Calculated properties

r2SCAN with HSE06 band edges run on W on InAs(001) (remark: this method failed a lab check: a barrier's change between two contacts on one III–V crystal; this method failed a lab check: a barrier's change between two nitrides or other such compounds on Si or Ge) finished: electron Schottky barrier = -0.42 eV, hole Schottky barrier = 0.66 eV
r2SCAN+rVV10 with HSE06 band edges run on trigonal HfSe2(0001) with a hexagonal NbB2(11-20) overlayer (remark: this method failed a lab check: a barrier's change between two metals on one substrate) finished: electron Schottky barrier = 0.18 eV, hole Schottky barrier = 0.82 eV
r2SCAN with HSE06 band edges run on SiGe(100) with a MgIn overlayer (remark: this method failed its lab check) finished: electron Schottky barrier = 0.58 eV, hole Schottky barrier = 0.46 eV
r2SCAN+rVV10 with HSE06 band edges run on rhombohedral Ba2PCl(10-14) with a δ-Ni2Si(100) overlayer (remark: this method failed a lab check: a barrier's change between two metals on one substrate) finished: electron Schottky barrier = 0.56 eV, hole Schottky barrier = 1.25 eV
r2SCAN+rVV10 with HSE06 band edges run on Pt3Sn(111) on top of BaO(001) finished: electron Schottky barrier = 2.16 eV
r2SCAN+rVV10 with HSE06 band edges run on Pm-3m LaB6(111) on P-6m2 InSe(0001) (remark: this method failed a lab check: a barrier's change between two metals on one substrate) finished: electron Schottky barrier = -0.39 eV, hole Schottky barrier = 1.49 eV
r2SCAN with HSE06 band edges run on GaSb(100) with a Re overlayer (remark: this method failed a lab check: a barrier's change between two contacts on one III–V crystal; this method failed a lab check: a barrier's change between two nitrides or other such compounds on Si or Ge) finished: electron Schottky barrier = 0.48 eV, hole Schottky barrier = 0.06 eV
r2SCAN with hybrid band edges run on amorphous BNbO4 on GaN (remark: a learned potential made the glass; this method failed a lab check: barrier for electrons) finished: conduction band discontinuity (barrier for electrons) = 1.157 eV
r2SCAN+rVV10 with HSE06 band edges run on rosiaite-type PbSb2O6(11-20) with a trigonal TiSe2(0001) overlayer (remark: this method failed a lab check: a barrier's change between two metals on one substrate) finished: electron Schottky barrier = 1.46 eV, hole Schottky barrier = 1.75 eV
r2SCAN+rVV10 with HSE06 band edges run on cubic ZrO2(110) with a cubic VN(100) overlayer (remark: this method failed a lab check: a barrier's change between two metals on one substrate) finished: electron Schottky barrier = 1.22 eV, hole Schottky barrier = 3.78 eV
r2SCAN+rVV10 with HSE06 band edges run on tetragonal ScPO4(100) with a hexagonal Zr3Al3C5(0001) overlayer (remark: this method failed a lab check: a barrier's change between two metals on one substrate) finished: electron Schottky barrier = 1.55 eV, hole Schottky barrier = 5.16 eV
r2SCAN with HSE06 band edges run on GaAs(110) with a Nb3Au2 overlayer (remark: this method failed its lab check) finished: electron Schottky barrier = 0.66 eV, hole Schottky barrier = 0.57 eV
r2SCAN with HSE06 band edges run on Si(100) with a ScSi overlayer, with interfacial Er (remark: this method failed its lab check; 4f levels left out) finished: electron Schottky barrier = 0.27 eV, hole Schottky barrier = 0.85 eV
r2SCAN with HSE06 band edges run on La3In on diamond(110) (remark: this method failed its lab check) finished: electron Schottky barrier = 4.03 eV, hole Schottky barrier = 1.26 eV
r2SCAN+rVV10 with HSE06 band edges run on Cmcm ZrGe2(010) on Pnma BaCO3(101) (remark: this method failed a lab check: a barrier's change between two metals on one substrate) finished: electron Schottky barrier = 1.34 eV, hole Schottky barrier = 4.92 eV
r2SCAN+rVV10 with HSE06 band edges run on trigonal CaCd2P2(10-11) with a tetragonal Fe2B(101) overlayer (remark: this method failed a lab check: a barrier's change between two metals on one substrate) finished: electron Schottky barrier = 0.86 eV, hole Schottky barrier = 0.76 eV
r2SCAN+rVV10 with HSE06 band edges run on orthorhombic MgTe2O5(001) with a B2 YAg(110) overlayer (remark: this method failed a lab check: a barrier's change between two metals on one substrate) finished: electron Schottky barrier = 1.43 eV, hole Schottky barrier = 1.84 eV
r2SCAN+rVV10 with HSE06 band edges run on α-BaCu2S2(001) with a tetragonal CoSn2(101) overlayer (remark: this method failed a lab check: a barrier's change between two metals on one substrate) finished: electron Schottky barrier = 1.25 eV, hole Schottky barrier = 0.78 eV
r2SCAN with HSE06 band edges run on 3C-SiC(100) with a WNi4 overlayer (remark: this method failed its lab check) finished: electron Schottky barrier = 0.60 eV, hole Schottky barrier = 1.62 eV
r2SCAN with hybrid band edges run on a-B0.7Sc0.3O0.91N0.39 deposited on GaN (remark: a learned potential made the glass; this method failed a lab check: barrier for electrons) finished: conduction band discontinuity (barrier for electrons) = 2.892 eV
r2SCAN+rVV10 with HSE06 band edges run on Ru(0001)/ML WSSe (Se side down) junction (remark: this method failed a lab check: a barrier's change between two contacts, against spectra) finished: electron Schottky barrier = 0.986 eV, hole Schottky barrier = 0.944 eV
r2SCAN+rVV10 with HSE06 band edges run on I41/amd Sn(110) on R-3m AgScO2(0001) (remark: this method failed a lab check: a barrier's change between two metals on one substrate) finished: electron Schottky barrier = 2.17 eV, hole Schottky barrier = 1.35 eV
r2SCAN with HSE06 band edges run on AlGaN2(10-10) with a La3Sn7 overlayer (remark: this method failed its lab check) finished: electron Schottky barrier = 2.15 eV, hole Schottky barrier = 2.04 eV
r2SCAN+rVV10 with HSE06 band edges run on monoclinic LaTaO4(100) with a hexagonal TaB2(0001) overlayer (remark: this method failed a lab check: a barrier's change between two metals on one substrate) finished: electron Schottky barrier = 0.22 eV, hole Schottky barrier = 4.78 eV